When Sc10Tl3Sb3 [P-62m] is calculated with r2SCAN+rVV10, the calculated E_gap is 0.00 eV.
When ordered Hf0.25Zr0.75O2 [P-1, no. 2] is calculated with HSE, the calculated E_gap is 5.31 eV.
We ran r2SCAN+rVV10 on Ba2Sn3Sb6 [Pnma, no. 62] and found that its calculated E_gap is 0.15 eV.
We ran DD-RSH-CAM with spin-orbit coupling on La10Bi8O27 [P1, no. 1] and found that its calculated E_gap is 2.88 eV.
We ran HSE on BiInSe [Pnma, no. 62] and found that its calculated E_gap is 1.15 eV.
When Cd4ZnS5 [I-4] is calculated with HSE, the calculated E_gap is 2.27 eV.
We ran GW (G0W0 from r2SCAN) on K2FeC4O4 [Fddd] and found that its calculated E_gap is 5.83 eV.
We ran DFT-LDA on NaBaGe [Cmcm, no. 63] and found that its calculated E_gap is 0.00 eV.